Computed values

Ga2AlNP2 (space group Imm2) by r2SCAN meta-GGA → longest distance from N to its first shell of neighbours 2.100 Å
Y₂AlN₃ (space group Immm), ε_biax = +1.6% in the (010) plane by r2SCAN meta-GGA → longest distance from N to its first shell of neighbours 2.489 Å, strain normal to the (010) plane -1.161 %
CdN₆ (space group C2), under uniaxial strain of -2.4% in the [100] direction by r2SCAN meta-GGA → longest distance from N to its first shell of neighbours 1.202 Å, mean transverse strain 0.353 %
Al₂NP (space group Pmc2₁), under uniaxial strain of -1.5% in the [010] direction by r2SCAN meta-GGA → longest distance from N to its first shell of neighbours 1.977 Å, mean transverse strain 0.400 %
InAl3N4 (space group Pm), +2% biaxial strain in the (010) plane by r2SCAN meta-GGA → longest distance from N to its first shell of neighbours 2.185 Å, strain normal to the (010) plane -1.153 %
AlBN2 (space group Pmn21), -1% biaxial strain in the (001) plane by r2SCAN meta-GGA → longest distance from N to its first shell of neighbours 1.861 Å, strain normal to the (001) plane 0.643 %
AgNCO (space group P2₁/m), ε_biax = +2% in the (001) plane by r2SCAN+D3(BJ) → longest distance from N to its first shell of neighbours 1.199 Å, strain normal to the (001) plane -1.716 %
Sc₂HfN (space group Immm), ε_biax = +1.2% in the (001) plane by r2SCAN meta-GGA → longest distance from N to its first shell of neighbours 2.250 Å, strain normal to the (001) plane -0.682 %